With r2SCAN, we obtain for MgSc₃N (Cm) an elastic shear modulus of 38.6 GPa, a Young's modulus (Y) of 98.6 GPa, a transverse contraction ratio of 0.28, a ρ_calc of 3.02 g cm⁻³, a hydrostatic bulk modulus of 73.0 GPa and an elastic anisotropy (universal index) of 2.1.
With r2SCAN+rVV10, we obtain for Ga₃AsTeSe₂ (Cm) an elastic shear modulus of 27.8 GPa, a Young's modulus (Y) of 69.3 GPa, a transverse contraction ratio of 0.24, a ρ_calc of 5.31 g cm⁻³, a hydrostatic bulk modulus of 43.8 GPa and an elastic anisotropy (universal index) of 1.1.
With r2SCAN, we obtain for AlCa₃As₃ (Pnma) an elastic shear modulus of 32.8 GPa, a Young's modulus (Y) of 80.9 GPa, a transverse contraction ratio of 0.23, a ρ_calc of 3.59 g cm⁻³, a hydrostatic bulk modulus of 49.5 GPa and an elastic anisotropy (universal index) of 0.13.
With r2SCAN, we obtain for Mo₅TiGe₂ (P4̄m2) an elastic shear modulus of 127 GPa, a Young's modulus (Y) of 322 GPa, a transverse contraction ratio of 0.27, a ρ_calc of 9.30 g cm⁻³, a hydrostatic bulk modulus of 234 GPa and an elastic anisotropy (universal index) of 0.13.